At the DFT-PBEsol level, the Ge_Al defect in tetragonal ScFe2Al4 in No. 139 (site fraction 1/16) shows a D(E) averaged from about 0.4 eV below to about 0.4 eV above EF of 0.607 states/eV per atom, a DOS spin polarization near EF of -8.34 %, a total spin moment ms of the cell of 12.58 μ_B and a largest single-site spin moment (m_max) of 1.625 μ_B.

According to SevenNet-0 (machine-learned potential), the O_i× defect in rhombohedral Pd3Se8 in No. 148 (supercell size: 44 atoms, reference: pure elements) has a formation enthalpy of -0.25 eV.

According to DFT-HSE06, the Fe_Al defect in purple gold (AuAl2) (site fraction 1/16) has a D(E) averaged from about 0.4 eV below to about 0.4 eV above EF of 0.288 states/eV per atom, a DOS spin polarization near EF of -5.22 %, a total spin moment ms of the cell of 3.274 μ_B and a largest single-site spin moment (m_max) of 3.610 μ_B.

According to DFT-HSE06, the V_Hf× defect (site 1 of 4) in orthorhombic Hf4Nb2TiC7 in No. 44 (simulation box of 28 atoms) has a D(E) averaged from about 0.4 eV below to about 0.4 eV above EF of 0.174 states/eV per atom.

At the DFT-r2SCAN level, HfTi3C3N in R3m shows a unit-cell edge length a of 3.113 Å and a length of lattice vector c of 30.29 Å.

According to DFT-PBEsol, a neutral Te-on-Cd antisite (next to 4 S) in Cd3ZnS2Te2 in Pmm2 (32-atom cell, from the pure elements) has a formation enthalpy of 3.13 eV.

According to TM, the Co_Ta× defect in orthorhombic TaNbRu4Co2 in No. 25 (supercell size: 32 atoms, reference: pure elements) (remark: doubtful: it includes the strain energy of another functional's geometry) has a formation enthalpy of 2.16 eV.

According to r²SCAN+rVV10, the N_C× defect (next to 1 H) in a sheet of CuC3NH4I (simulation box of 40 atoms) has a total spin moment ms of the cell of 1 μ_B and a largest single-site spin moment (m_max) of 0.228 μ_B.

According to optB88-vdW, orthorhombic Rb2CdFCl3 in No. 71 has a computed maximum bandgap in the neighbourhood of the Fermi energy of 3.465 eV and a computed energy of the lowest unoccupied state relative to the highest occupied state of 3.465 eV.

According to mBEEF, the v_S× defect in tetragonal V2S in No. 129 (24-atom supercell, V-rich conditions) (remark: doubtful: it includes the strain energy of another functional's geometry) has a formation enthalpy of 0.48 eV.

At the PBEsol+D4 level, the trigonal Li2UN2 (11-20) surface in No. 164 (5.2 Å thin film) shows a computed band gap of 0.00 eV.

According to DFT-PBEsol, cubic Fr2WF6 in No. 225 (remark: doubtful: the average over energy may be far from the value at the Fermi level itself, and can even change the other way) has a D(E) averaged from about 0.4 eV below to about 0.4 eV above EF of 0.934 states/eV per atom.

According to DFT-r2SCAN, monoclinic Nb4Pd3PtGe4 in No. 6 has a polycrystalline shear wave velocity of 2.550 km/s and a θD from elastic constants of 339.3 K.

At the DFT-HSE06 level, the tetragonal MoRhPt (110) surface in No. 107 (7.7 Å thin film) (remark: doubtful: it includes the strain energy of another functional's geometry) shows a surface energy per unit area of 2.75 J/m2.

According to DFT-r2SCAN, Sr3Ca5Ni2S12 in R32 has an electron effective mass of 0.55 m0.

According to PET-OMAD-S (machine-learned potential), a neutral Cu vacancy in La2CuAl3 in P63/mmc (36-atom cell, from the pure elements) has a formation enthalpy of 1.46 eV.

According to PET-MAD-S 1.6 (machine-learned potential), the V_Pt× defect (next to 2 Cu and 10 Pt) in tetragonal Pt8Cu in No. 139 (27-atom supercell, Pt-rich conditions) has a formation enthalpy of 0.77 eV.

According to DFT-r2SCAN, orthorhombic CuPSe in No. 62 has a formation enthalpy of -0.19 eV/atom.

At the MACE-MPA-0 (machine-learned potential) level, the Pb_Mg defect in cubic Ca3MgN in No. 221 (site fraction 1/8) shows a ΔE_sub of -1.86 eV.

At the DFT-HSE06 level, the hexagonal HfCu2 (11-20) surface in No. 191 (12.7 Å thin film) shows a WF of 4.16 eV.

According to DFT-r2SCAN, the V_Fe× defect (site 2 of 4) in cubic Fe15Si in No. 221 (32-atom supercell, Fe-rich conditions) has a formation enthalpy of 1.83 eV.

At the vdW-DF2 level, the Sr_I× defect in orthorhombic KSrBrI2 in No. 63 (simulation box of 30 atoms) shows a total spin moment ms of the cell of 0.971 μ_B and a largest single-site spin moment (m_max) of 0.098 μ_B.

According to DFT-r2SCAN, the orthorhombic MgZr3Pt2PdIn2 (010) surface in No. 38 (13.1 Å thin film) has a D(E) averaged from about 0.2 eV below to about 0.2 eV above EF of 0.769 states/eV per atom.

At the DFT-HSE06 level, the monoclinic Ca2Rh2Sb (100) surface in No. 15 (19.2 Å thin film) (remark: doubtful: it includes the strain energy of another functional's geometry) shows a surface energy per unit area of 1.11 J/m2.

According to DFT-PBEsol, monoclinic MgAgInSe3 in No. 8 has a K0 of 51 GPa.

At the HSEsol+SOC level, the rhombohedral Ba2AuP (11-20) surface in No. 166 (9.3 Å thin film) shows a computed band gap of 1.01 eV.

According to CAM-B3LYP, the Ge_Ni× defect in tetragonal Ti2PtNiGe2 in No. 115 (simulation box of 24 atoms) (remark: doubtful: the moment doesn't fit the electron count, so bands are partly filled on this k-mesh) has a computed energy of the lowest unoccupied state relative to the highest occupied state of 0.000 eV, a total spin moment ms of the cell of 3.75 μ_B and a largest single-site spin moment (m_max) of 0.700 μ_B.

At the sX-LDA level, the trigonal Mg2Cd2S3Te (11-20) surface in No. 156 (4.2 Å thin film) shows a computed band gap of 3.15 eV.

At the MACE-MPA-0 (machine-learned potential) level, FeCo2Ni2 in R3m shows a modulus of rigidity (Hill average) of 85.04 GPa, a Young's modulus E in the Hill approximation of 221.1 GPa, an elastic constant C11 of 324.1 GPa, an elastic constant C12 of 125.3 GPa, an elastic constant C13 of 98.88 GPa and an elastic constant C33 of 360.9 GPa.

At the DFT-HSE06 level, orthorhombic Cs2K2TeSe in No. 74 shows an atomic volume of 44.4 Å³ per atom.

At the DFT-r2SCAN level, the rhombohedral Ta6Ni7 (10-11) surface in No. 166 (12.3 Å thin film) shows a D(E) averaged from about 0.2 eV below to about 0.2 eV above EF of 0.980 states/eV per atom.

According to DFT-PBEsol, the C_N defect (site 1 of 8) in trigonal W5Cr3N8 in No. 156 (4.17% C-doped) has a D(E) averaged from about 0.4 eV below to about 0.4 eV above EF of 0.526 states/eV per atom, a DOS spin polarization near EF of 19.13 %, a total spin moment ms of the cell of 15.95 μ_B and a largest single-site spin moment (m_max) of 1.520 μ_B.